DFT results

Formula  Space group  Case  Method  Result
Pd2Cu  I4/mmm  point defect Fe(Cu), 1 out of 9  DFT-r2SCAN  density of electronic states g(E) within roughly 0.4 eV on either side of the Fermi level 0.903 states/eV per atom; electron spin polarization in an energy window around EF -9.80 %; maximum local spin moment 3.615 μB
CrGe(10-10) surface  P6/mmm  film 14.3 angstroms in thickness  DFT-r2SCAN  average nearest-neighbour interatomic distance 2.424 Å; geometric slab thickness excluding atomic radii 13.02 Å; shortest interatomic contact 2.295 Å
RuCoNi2Si8  I4/mmm  point defect Ru(Si)^{0} (site 1 of 2), cell size N_atoms = 24  DFT-r2SCAN  density of electronic states g(E) within roughly 0.4 eV on either side of the Fermi level 0.284 states/eV per atom
BaHfS3(10-10) surface  R-3c  film 8.1 angstroms in thickness  DFT-PBEsol  surface energy γ 0.6 J/m²